DFT results

| Crystal | Theory | Remark | φBn [eV] | φBp [eV] |
|---|---|---|---|---|
| monolayer TiS3 on TiN(110) | r2SCAN+rVV10 with HSE06 band edges | the sheet didn't stay whole; this method failed a lab check: a barrier's change between two contacts, against spectra | 0.20 | 0.915 |
| monolayer antimonene on Al(111) | r2SCAN+rVV10 with HSE06 band edges | this method failed a lab check: a barrier's change between two contacts, against spectra | 0.642 | 0.827 |